Simulation summary

formula  space group  system  theory  remark  result
splitting of CH₃CH₂CH₂CH* into CH₃CH₂CH₂C* and H* on the CoSi(100) facet  -  -  non-spin-polarized r²SCAN+rVV10//rev-vdW-DF2 in VASP  the same calculation in rev-vdW-DF2 missed its lab check; these minima needn't be the lowest  forward E_b with the local minimum just ahead of the TS on the path as initial state 0.205 eV; barrier of the reverse reaction from the nearest minimum on the product side of the transition state 0.243 eV
amorphous In-Ga oxide (In:Ga = 1:5)  -  O atom (bonded to 3 Ga at 1.87 to 2.03 Å), defect-free, quenched sample 1  LAK on r²SCAN geometries  such values missed their lab check; a learned potential made the glass  C_Q(¹⁷O) 5.92 MHz
Al₂O₃ on In₀.₅Ga₀.₅As(001) with cation termination  -  O atom (bonded to 3 Al at 1.78 to 1.79 Å; 2.5 Å from the defect's centre; 5.7 Å into the amorphous Al2O3 from the interface) at an O vacancy (charge +2; 4.5 Å into the amorphous Al2O3 from the interface) in a stack  PBEsol ΔSCF on HSE06 geometries  atoms' shifts narrowly missed their lab check; one small model of the interface; the alloy is an ordered stand-in  ΔBE (O 1s, same atom, with defect minus without) 1.60 eV; O 1s ΔBE, initial-state part (with defect minus without, same atom) 1.47 eV; final-state contribution to the O 1s core-level shift relative to the same atom without the defect 0.13 eV
dissociation of Al(CH₃CH(CH₂)CH₃)2(Cp)* into Al(CH₃CH(CH₂)CH₃)(Cp)* and CH₃CH(CH₂)CH₃* on Al/Rh-terminated RhAl(110)  -  -  harmonic transition-state theory on r²SCAN+rVV10//rev-vdW-DF2  the same calculation in rev-vdW-DF2 missed its lab check on barriers  log10(k_f/s⁻¹) at 200 °C 8.1; log10(k_f/s⁻¹) at 300 °C 8.8; log10(k_f/s⁻¹) at 400 °C 9.3; log₁₀(k_−1/s⁻¹), reverse step, per site with θ = 1 for each reacting adsorbate, T = 300 °C 6.3; common logarithm of the reaction probability per molecule striking the surface from the gas at 300 °C 0.0
orthorhombic V₂Al₅Ge₅  Cmcm  r2SCAN structure, axes a < c < b  r²SCAN + Boltzmann transport with a constant mean free path  this method missed its lab check; the mean Hall coefficient's sign depends on the scattering that is assumed; the bands' parts of the mean Hall coefficient nearly cancel, so unequal scattering could change even its sign  low-field Hall coefficient R_0 for H ∥ a at T = 295 K 0.820 ×10⁻¹⁰ m³/C; ordinary low-field Hall coefficient R_H for B ∥ b at 295 K (negative for electrons) -4.80 ×10⁻¹⁰ m³/C; ordinary weak-field Hall coefficient at 295 K with the field along the c axis (negative for electron-like carriers) 1.80 ×10⁻¹⁰ m³/C; directional mean of the ordinary Hall coefficient for ω_cτ ≪ 1 at 295 K (R_H < 0 for electrons) -0.729 ×10⁻¹⁰ m³/C
bare (111) face of Pt  -  one impact of a neutral 6.8 eV Xe atom, incident at 30° from the normal, on a line that passes 1.76 Å from Pt at the top and 1.02 Å from Pt at the top, slab at 0 K, depths below the host's highest atom, negative above it  r²SCAN molecular dynamics  one trajectory, not a mean  kinetic energy carried by the projectile 1.3 fs into the trajectory 6.85 eV; kinetic energy carried by the projectile 24 fs into the trajectory 6.90 eV; kinetic energy carried by the projectile 44.4 fs into the trajectory 6.92 eV; kinetic energy carried by the projectile 64.9 fs into the trajectory 6.66 eV; kinetic energy carried by the projectile 86.5 fs into the trajectory 4.95 eV; kinetic energy carried by the projectile 96.5 fs into the trajectory 3.85 eV
Ta at the coincidence interface of Ru(0001) with Ti-terminated TiN(111)  -  one solute atom per 1.01 nm², matched at 16:13 surface cells, rotated by 13.9°, TiN strained by 0.3% and 0.3%  r2SCAN  this method missed its lab check; an idealized interface, with no sites tried inside the TiN; the conductor would break within itself first  solute-induced change in the work of separation per solute atom in the Rice-Wang model, solute on the Ru side after fracture (negative = embrittling) -0.36 eV; ΔW_sep per unit area, solute staying with the Ru slab on separation -0.06 J/m2
TiN(100) (clean surface)  -  surface N atom (bonded to 5 Ti, and to Si of the adsorbate; level with the adsorbate-free surface's top heavy atom) beside intact adsorbed SiH3(NiPr2), coverage 0.86 per nm²  r²SCAN+rVV10  -  smallest bond length d(N–Ti) 2.13 Å; maximum N–Ti bond length 2.24 Å; substrate–adsorbate bond distance d(N–Si) 1.76 Å
amorphous Al2O3 with 7.2 OH per nm²  -  reaction C4H7O2* + H* → nPrCOOH at a full inhibitor layer of butanoic acid (bound by nPrCOOH + OH* → C4H7O2* + H2O; 4.5 per nm²), 1.11 nm² cell  transition-state theory on r²SCAN+rVV10  this method missed its lab check on layers' densities and losses; one patch of a glass that a learned potential made; other bonds change too; the slab has a lower form  Arrhenius activation energy for desorption of the gaseous product at 250 °C 1.31 eV; log10(ν_des / s⁻¹) of the gaseous product at 250 °C 18.9; lg(k_des/s⁻¹) for gaseous product desorption, T = 250 °C 6.3
Y3InC  Pm-3m  r2SCAN structure  r2SCAN  its Fermi surface is small, so slight doping could change this greatly  ρ₀λ figure of merit in the constant-mean-free-path approximation 270 ×10⁻¹⁶ Ω m²
non-crystalline SiBCN with 8 atom % H (represented by Si₂₈B₂₄N₅₄C₈H₁₀)  -  one HF molecule, at one cell's bottleneck, centred 2.05 Å from the nearest atom of the undisturbed glass, closest contact H to N 2.08 Å  PBE0-D3(BJ) on r²SCAN+rVV10 geometries  not checked against measurements; the glass is a bond-switching model; for the intact gas, which may also react with the glass; the gas reacts beyond the saddle  permeation barrier (highest point on the lowest-barrier path through the glass, relative to the free gas) 0.01 eV; E_a for diffusion (highest transition state on the easiest route through the glass vs. the most stable site) 0.69 eV
bare Ru(0001) slab  -  reaction SiMe2Cl2 → SiC2H6* + Cl* + Cl* (SiMe2Cl2 = dichlorodimethylsilane), 1.01 nm² cell  RPBE//r²SCAN+rVV10  not checked against measurements  ΔE, separated reactants → adsorbed products, annealed surface -1.15 eV
the reaction CH3C(O)CHO* → CH3C(O)CO* + H* on Cu(111)  -  -  r²SCAN+rVV10//rev-vdW-DF2  the same calculation in rev-vdW-DF2 missed its lab check  energy barrier for the surface reaction from the adsorbed initial state 1.13 eV; E_TS − E(gas-phase reactant) -0.54 eV
the gas-phase dissociative ionization e⁻ + SiMe3(nBu) → SiMe2(nBu)⁺ + CH3 + 2 e⁻  -  -  PBE0-D3(BJ)//ωB97X-D3(BJ)  not checked against measurements  thermodynamic threshold energy at 0 K 9.54 eV
amorphous InGaZnO₄ surface at a coverage of 6.9 OH per nm²  -  surface Ga atom (bonded to 4 O, and to C of the adsorbate; 0.9 Å below the adsorbate-free surface's top heavy atom) beside intact adsorbed InCp, coverage 0.86 per nm²  HSE06 ΔSCF on r²SCAN+rVV10 geometries  its lab check passed, but had no case like this; one small patch, and a learned potential made the glass; the surface is metastable, as it has a lower form; partly dissociated, with a bond stretched by over 18%  Ga 2p3/2 core-level shift with respect to the substrate line 0.08 eV
SiH₄ on a GaN(101̄0) slab terminated by one NH₂ per top Ga atom and one H per top N atom  -  coverage 1.01 per nm², intact  r²SCAN+rVV10  -  total Bader charge summed over the adsorbate atoms, net of nuclear charge -0.02 e; adsorption-induced change in vacuum level, ΔE_vac 0.11 eV
(100) surface of Si₀.₅Ge₀.₅ with each dimer capped by OH at silicon and H at germanium, the groups alternating sides along the row  -  Mo atom (in Cl2HMoO2; bonded to 2 O, H and 2 Cl, and to Ge of the surface) of reacted MoO2Cl2 (split into Cl2MoO (on Ge and H) and O (on Ge and Si)), coverage 0.82 per nm²  r²SCAN ΔSCF on r²SCAN+rVV10 geometries  not checked against measurements; one random arrangement of the alloy; other products may be lower; less sure for a transition metal in a compound  initial-state term of the Mo 3d5/2 BE shift against Mo with bonds to 2 O and 2 Cl in MoO₂Cl₂ vapour -2.36 eV
m-hafnium oxide  -  carbon incorporated on the oxygen sublattice, threefold O site, charge +4, C relaxed off the site, like an interstitial beside a vacancy, no free-carrier scattering, 1e20 defects/cm³  HSE06 (partly with r²SCAN force constants) + T-matrix and Boltzmann transport  the same calculation in r2SCAN missed its lab check on dopants that give free carriers; the defect's scattering is probably a little low; the host's anharmonic force constants fit less well than usual  mean phonon-defect scattering rate at 1.5 THz (force-constant perturbation only) 17 ns⁻¹; mean phonon-defect scattering rate at 2 THz (force-constant perturbation only) 61 ns⁻¹; mean phonon-defect scattering rate at 3 THz (force-constant perturbation only) 120 ns⁻¹; mean phonon-defect scattering rate at 4 THz (force-constant perturbation only) 130 ns⁻¹; mean phonon-defect scattering rate at 6 THz (force-constant perturbation only) 160 ns⁻¹; mean phonon-defect scattering rate at 8 THz (force-constant perturbation only) 170 ns⁻¹
amorphous 5:1:3 indium-gallium-zinc oxide  -  Zn atom (bonded to 4 O; 3.07 Å from the defect) at an O vacancy (charge 0; the missing O was bonded to 2 In and 2 Zn; nearest metals In at 1.4 Å, Zn at 1.8 Å, Zn at 2.6 Å, In at 2.6 Å and Zn at 3.1 Å)  LAK on r²SCAN geometries  such values missed their lab check; a learned potential made the glass  zinc-67 quadrupolar coupling C_Q 17.1 MHz
gas-phase dissociative electron attachment e⁻ + GaH3(NCMe) → GaH2(NCMe) + H⁻  -  NCMe: acetonitrile  B2GP-PLYP-D3(BJ)//ωB97X-D3(BJ)  not checked against measurements  thermodynamic threshold energy at 0 K 2.93 eV
reaction 2 MoSi2(s) + MoH2Cp2(g) → 3 MoC(s) + 4 SiC(s) + 3 CH4(g)  -  -  rev-vdW-DF2  this method missed its lab check, putting depositions too far uphill  reaction energy without zero-point or thermal corrections -5.44 eV; thermodynamic driving force as ΔG of reaction at 200 °C, each gas at 1 bar -6.57 eV; thermodynamic driving force as ΔG of reaction at 300 °C, each gas at 1 bar -6.76 eV; thermodynamic driving force as ΔG of reaction at 400 °C, each gas at 1 bar -6.95 eV
hexagonal HfNi₃  P6₃/mmc  r2SCAN structure  HSE06 + Boltzmann transport with a constant relaxation time  the same calculation in r2SCAN missed its lab check on Hall coefficients for a constant mean free path; the mean Hall coefficient's sign depends on the scattering that is assumed; so anisotropic that a polycrystal's value can lie far from the mean  low-field Hall coefficient R_0 for H ∥ a at T = 295 K 18.1 ×10⁻¹⁰ m³/C; ordinary weak-field Hall coefficient at 295 K with the field along the c axis (negative for electron-like carriers) 39.4 ×10⁻¹⁰ m³/C; directional mean of the ordinary Hall coefficient for ω_cτ ≪ 1 at 295 K (R_H < 0 for electrons) 25.2 ×10⁻¹⁰ m³/C
germanium-I  -  defect pair of substitutional gallium and the hydrogen interstitial, at the measured lattice, charge 0, atom: Ge with 1 Ga at 2.40 Å and 3 Ge at 2.44 Å, 2.4 Å from the defect  r2SCAN  -  ground-state partial charge on germanium from Bader analysis -0.11 e; Δq_Bader(Ge) relative to the pristine bulk -0.11 e
fluorine incorporated in place of oxygen in an amorphous oxide of In, Ga and Zn in the atomic ratio 3:2:1  -  at an O site originally bonded to Ga at 1.88 Å, Zn at 1.98 Å, In at 2.36 Å, In at 2.58 Å  DD-PBE0  a learned potential made the glass; not checked against measurements; one site in one model  energy change on filling the oxygen vacancy from ½F₂ (charge 0 before and +1 after, Fermi level at the conduction band edge, negative if favourable) -4.56 eV; energy change on filling the oxygen vacancy from ½F₂ (charge +2 before and +1 after, Fermi level at the conduction band edge, negative if favourable) -5.26 eV
gaseous Si(CH3)3(N(C(CH3)(NCH(CH3)2))(CH(CH3)2))  -  -  PBE0-D3(BJ)  -  shortest C-H interatomic distance 1.090 Å; longest C–H bond distance 1.10 Å; smallest C-C internuclear separation 1.500 Å; d_max(C-C) 1.52 Å; shortest C-N interatomic distance 1.280 Å; longest C–N bond distance 1.46 Å
gaseous MoO2(OMe)⁻  -  singlet, anion of: methoxodioxomolybdenum  ωB97X-D3(BJ)  -  minimum Mo–O distance between central atom and ligand 1.718 Å; max. central atom-ligand distance d(Mo-O) 1.915 Å; smallest angle between two Mo–O bonds at the same Mo atom 118 degrees; largest oxygen–molybdenum–oxygen bond angle 122 degrees
one Pt atom on free-standing graphene with a divacancy rebuilt as three pentagons and three heptagons  -  -  HSE06+rVV10 on r²SCAN+rVV10 geometries  the same calculation in r2SCAN+rVV10 missed its lab check  binding energy at the most stable site, relative to the free atom (positive = bound) 2.58 eV; relative energy of the permeation transition state (reference: isolated atom) 0.54 eV; energy change from an adatom on the pristine sheet to the most stable site -0.98 eV; energy relative to an adatom on the pristine sheet at the transition state for passing through 2.14 eV
amorphous-phase Ga₂O₃  -  Ga atom (with a share of the trapped electrons; neighbours O at 1.90, 1.90, 1.92 and 2.25 Å; nearest metal Ga at 2.48 Å; 1.78 Å from the defect) at an O vacancy (charge 0; the missing O was bonded to 4 Ga; nearest metals Ga at 1.5 Å, Ga at 1.8 Å, Ga at 2.3 Å, Ga at 2.3 Å and Ga at 3.4 Å)  r2SCAN  such values missed their lab check; a learned potential made the glass  quadrupole interaction constant C_Q of the ⁷¹Ga nucleus -20.2 MHz; quadrupole asymmetry parameter η 0.26
the gas-phase reaction MoOF4 + cyclo[OSiH2OSiH2OSiH2] → MoO(OSiH2OSiH2OSiH2F)F3  -  second reactant: a molecular model of a siloxane ring of three Si; surface modeled: silica  r²SCAN-D4//ωB97X-D3(BJ)  not checked against measurements; the new group bends back onto the metal, which a surface may not allow  H(products) − H(reactants) at 298 K -82.6 kJ mol⁻¹
amorphous Ga-Zn-O with Ga:Zn = 1:1  -  Ga atom (neighbours O at 1.81, 1.86, 1.87 and 1.91 Å; nearest metal Ga at 3.05 Å; 4.68 Å from the defect) at an O vacancy (charge +1; the missing O was bonded to 1 Ga and 3 Zn; nearest metals Ga at 1.8 Å, Zn at 2.1 Å, Zn at 2.7 Å, Ga at 2.8 Å and Zn at 3.1 Å)  LAK on r²SCAN geometries  a learned potential made the glass; this form is never the stable one in HSE06  integrated s spin density within the atom's PAW sphere 0.002 electrons; α minus β p-electron population in the atom's PAW sphere 0.003 electrons; atomic d spin population ρ_d within the PAW radius 0.001 electrons
substitutional tantalum on the molybdenum sublattice of an unsupported 2H-MoS₂ monolayer at 2% tensile biaxial strain  -  -  HSE06  a lower bound, as the guest's own compounds aren't counted; not checked against measurements  formation energy of the neutral defect under Mo-rich conditions, with μ_Ta referenced to bcc Ta -0.63 eV; formation energy of the neutral defect under S-rich conditions, with μ_Ta referenced to bcc Ta -3.51 eV
amorphous 2:3:1 indium-gallium-zinc oxide  -  O atom (bonded to 2 In and 1 Ga; 3.15 Å from the defect) at an O vacancy (charge 0; the missing O was bonded to 1 In and 2 Ga; nearest metals In at 1.4 Å, Ga at 2.0 Å, Ga at 2.5 Å, Zn at 3.5 Å and Ga at 3.5 Å)  HSE06 on r²SCAN geometries  such values missed their lab check; a learned potential made the glass  C_Q(¹⁷O) 5.73 MHz